Calculated properties

At the r2SCAN level, tetragonal Fe2NiGaN (space group P4/mmm) shows a plasma frequency of 2.50 eV, a Fermi-surface rms average of vF of 3.74 ×10⁵ m/s, a ρλ of 32.8 ×10⁻¹⁶ Ω m², a smallest principal plasma frequency of 2.23 eV, a maximum plasma frequency of 2.62 eV and a resistivity scaling figure of merit ρλ for the best axis of 28.3 ×10⁻¹⁶ Ω m².
According to r2SCAN, tetragonal Sr3RhTiO7 (space group I4mm) has a plasma frequency of 2.17 eV, a Fermi-surface rms average of vF of 3.66 ×10⁵ m/s, a ρλ of 39.9 ×10⁻¹⁶ Ω m², a smallest principal plasma frequency of 0.06 eV, a maximum plasma frequency of 2.66 eV and a resistivity scaling figure of merit ρλ for the best axis of 26.6 ×10⁻¹⁶ Ω m².
According to r2SCAN, cubic ordered Zr0.5Ti0.5Co (space group Fm-3m) has a plasma frequency of 4.42 eV, a Fermi-surface rms average of vF of 4.57 ×10⁵ m/s, a ρλ of 12.2 ×10⁻¹⁶ Ω m² and a degree of spin polarization of the current of 37 %.
According to r2SCAN, Y2Ru2Ge2C (space group C2/m) has a plasma frequency of 3.14 eV, a Fermi-surface rms average of vF of 3.60 ×10⁵ m/s, a ρλ of 20.0 ×10⁻¹⁶ Ω m², a smallest principal plasma frequency of 2.58 eV, a maximum plasma frequency of 3.71 eV and a resistivity scaling figure of merit ρλ for the best axis of 14.7 ×10⁻¹⁶ Ω m².
According to r2SCAN, tetragonal MgNbIr2 (space group I4/mmm) has a plasma frequency of 4.81 eV, a Fermi-surface rms average of vF of 7.30 ×10⁵ m/s, a ρλ of 15.8 ×10⁻¹⁶ Ω m², a smallest principal plasma frequency of 1.70 eV, a maximum plasma frequency of 7.98 eV and a resistivity scaling figure of merit ρλ for the best axis of 5.78 ×10⁻¹⁶ Ω m².
According to r2SCAN, orthorhombic MoIrPt (space group Imm2) has a plasma frequency of 6.44 eV, a Fermi-surface rms average of vF of 6.32 ×10⁵ m/s, a ρλ of 8.06 ×10⁻¹⁶ Ω m², a smallest principal plasma frequency of 4.21 eV, a maximum plasma frequency of 8.55 eV and a resistivity scaling figure of merit ρλ for the best axis of 4.54 ×10⁻¹⁶ Ω m².
At the r2SCAN level, tetragonal Hf5Cu3 (space group P4/mmm) shows a plasma frequency of 3.29 eV, a Fermi-surface rms average of vF of 3.51 ×10⁵ m/s, a ρλ of 17.4 ×10⁻¹⁶ Ω m², a smallest principal plasma frequency of 2.61 eV, a maximum plasma frequency of 3.58 eV and a resistivity scaling figure of merit ρλ for the best axis of 14.2 ×10⁻¹⁶ Ω m².
At the r2SCAN level, monoclinic Mg8IrGa2 (space group C2/m) shows a plasma frequency of 4.85 eV, a Fermi-surface rms average of vF of 7.58 ×10⁵ m/s, a ρλ of 16.8 ×10⁻¹⁶ Ω m², a smallest principal plasma frequency of 4.46 eV, a maximum plasma frequency of 5.04 eV and a resistivity scaling figure of merit ρλ for the best axis of 15.6 ×10⁻¹⁶ Ω m².
At the r2SCAN level, orthorhombic Ca3MnN4 (space group Pmn21) shows a plasma frequency of 0.64 eV, a Fermi-surface rms average of vF of 0.83 ×10⁵ m/s, a ρλ of 105 ×10⁻¹⁶ Ω m², a smallest principal plasma frequency of 0.47 eV, a maximum plasma frequency of 0.86 eV and a resistivity scaling figure of merit ρλ for the best axis of 63.1 ×10⁻¹⁶ Ω m².
According to r2SCAN, hexagonal Mg2MoB6 (space group P6/mmm) has a plasma frequency of 3.76 eV, a Fermi-surface rms average of vF of 6.24 ×10⁵ m/s, a ρλ of 22.6 ×10⁻¹⁶ Ω m², a smallest principal plasma frequency of 2.48 eV, a maximum plasma frequency of 5.48 eV and a resistivity scaling figure of merit ρλ for the best axis of 10.8 ×10⁻¹⁶ Ω m².
According to r2SCAN, orthorhombic Sr4CuAgN2 (space group Amm2) has a plasma frequency of 1.30 eV, a Fermi-surface rms average of vF of 4.10 ×10⁵ m/s, a ρλ of 131 ×10⁻¹⁶ Ω m², a smallest principal plasma frequency of 0.29 eV, a maximum plasma frequency of 1.59 eV and a resistivity scaling figure of merit ρλ for the best axis of 84.2 ×10⁻¹⁶ Ω m².
At the r2SCAN level, tetragonal CaIr2Si2 (space group P4/nmm) shows a plasma frequency of 4.21 eV, a Fermi-surface rms average of vF of 5.20 ×10⁵ m/s, a ρλ of 15.8 ×10⁻¹⁶ Ω m², a smallest principal plasma frequency of 2.15 eV, a maximum plasma frequency of 4.93 eV and a resistivity scaling figure of merit ρλ for the best axis of 11.7 ×10⁻¹⁶ Ω m².
At the r2SCAN level, Rh4Pd5Si4 (space group I4/m) shows a plasma frequency of 3.32 eV, a Fermi-surface rms average of vF of 3.22 ×10⁵ m/s, a ρλ of 15.7 ×10⁻¹⁶ Ω m², a smallest principal plasma frequency of 3.12 eV, a maximum plasma frequency of 3.69 eV and a resistivity scaling figure of merit ρλ for the best axis of 12.4 ×10⁻¹⁶ Ω m².
At the r2SCAN level, hexagonal Dy5Si3B (space group P63/mcm) shows a plasma frequency of 2.25 eV, a Fermi-surface rms average of vF of 2.40 ×10⁵ m/s, a ρλ of 25.3 ×10⁻¹⁶ Ω m², a smallest principal plasma frequency of 1.64 eV, a maximum plasma frequency of 3.13 eV and a resistivity scaling figure of merit ρλ for the best axis of 13.1 ×10⁻¹⁶ Ω m².
According to r2SCAN, tetragonal Ba4Ag (space group P4/nbm) has a plasma frequency of 1.64 eV, a Fermi-surface rms average of vF of 2.19 ×10⁵ m/s, a ρλ of 43.9 ×10⁻¹⁶ Ω m², a smallest principal plasma frequency of 1.48 eV, a maximum plasma frequency of 1.71 eV and a resistivity scaling figure of merit ρλ for the best axis of 42.1 ×10⁻¹⁶ Ω m².
At the r2SCAN level, SrAuSi (space group P213) shows a plasma frequency of 0.96 eV, a Fermi-surface rms average of vF of 2.32 ×10⁵ m/s and a ρλ of 137 ×10⁻¹⁶ Ω m².
According to r2SCAN+rVV10, trigonal CdBiSb (space group P3m1) has a plasma frequency of 6.02 eV, a Fermi-surface rms average of vF of 9.97 ×10⁵ m/s, a ρλ of 14.5 ×10⁻¹⁶ Ω m², a smallest principal plasma frequency of 5.87 eV, a maximum plasma frequency of 6.31 eV and a resistivity scaling figure of merit ρλ for the best axis of 13.6 ×10⁻¹⁶ Ω m².
According to r2SCAN+rVV10, orthorhombic GaGeTe3 (space group Cmc21) has a plasma frequency of 2.20 eV, a Fermi-surface rms average of vF of 3.37 ×10⁵ m/s, a ρλ of 38.3 ×10⁻¹⁶ Ω m², a smallest principal plasma frequency of 1.72 eV, a maximum plasma frequency of 2.60 eV and a resistivity scaling figure of merit ρλ for the best axis of 27.3 ×10⁻¹⁶ Ω m².
At the r2SCAN level, monoclinic Rh3IrPt4 (space group C2/m) shows a plasma frequency of 7.32 eV, a Fermi-surface rms average of vF of 4.38 ×10⁵ m/s, a ρλ of 4.43 ×10⁻¹⁶ Ω m², a smallest principal plasma frequency of 7.01 eV, a maximum plasma frequency of 7.50 eV and a resistivity scaling figure of merit ρλ for the best axis of 4.11 ×10⁻¹⁶ Ω m².
According to r2SCAN, HoIrSi3 (space group I4mm) has a plasma frequency of 4.20 eV, a Fermi-surface rms average of vF of 6.84 ×10⁵ m/s, a ρλ of 20.1 ×10⁻¹⁶ Ω m², a smallest principal plasma frequency of 4.19 eV, a maximum plasma frequency of 4.20 eV and a resistivity scaling figure of merit ρλ for the best axis of 18.5 ×10⁻¹⁶ Ω m².
According to r2SCAN, monoclinic YAg2GeSe4 (space group Cm) has a plasma frequency of 3.43 eV, a Fermi-surface rms average of vF of 5.83 ×10⁵ m/s, a ρλ of 25.1 ×10⁻¹⁶ Ω m², a smallest principal plasma frequency of 1.89 eV, a maximum plasma frequency of 4.51 eV and a resistivity scaling figure of merit ρλ for the best axis of 15.3 ×10⁻¹⁶ Ω m².
At the r2SCAN level, rhombohedral BaLa2Rh9 (space group R-3m) shows a plasma frequency of 3.43 eV, a Fermi-surface rms average of vF of 2.90 ×10⁵ m/s, a ρλ of 13.4 ×10⁻¹⁶ Ω m², a smallest principal plasma frequency of 2.90 eV, a maximum plasma frequency of 3.66 eV and a resistivity scaling figure of merit ρλ for the best axis of 12.5 ×10⁻¹⁶ Ω m².
According to r2SCAN+rVV10, rhombohedral Sn4Bi2P (space group R-3m) has a plasma frequency of 5.09 eV, a Fermi-surface rms average of vF of 9.01 ×10⁵ m/s, a ρλ of 18.3 ×10⁻¹⁶ Ω m², a smallest principal plasma frequency of 3.87 eV, a maximum plasma frequency of 5.60 eV and a resistivity scaling figure of merit ρλ for the best axis of 15.4 ×10⁻¹⁶ Ω m².
At the r2SCAN level, CaNiAl (space group Pnma) shows a plasma frequency of 3.76 eV, a Fermi-surface rms average of vF of 4.52 ×10⁵ m/s, a ρλ of 16.5 ×10⁻¹⁶ Ω m², a smallest principal plasma frequency of 2.44 eV, a maximum plasma frequency of 4.83 eV and a resistivity scaling figure of merit ρλ for the best axis of 9.95 ×10⁻¹⁶ Ω m².